Calculated properties

A complex of Si on the La site and a La vacancy defect in hexagonal La<sub>2</sub>O<sub>3</sub> (P-3m1, trigonal) (charge -1, spin 1/2, about C1 symmetry, nucleus: La with 7 O at 2.35 to 2.99 Å, 4.15 Å from the atom with the most spin) was studied in DD-PBE0 on HSE06 geometries (remark: this charge is never the stable one; the isotropic part lacks core polarization), where its ¹³⁹La isotropic hyperfine coupling constant equals 1.77 MHz and its anisotropic ¹³⁹La hyperfine coupling constant b (A∥ = a + 2b) equals 2.80 MHz.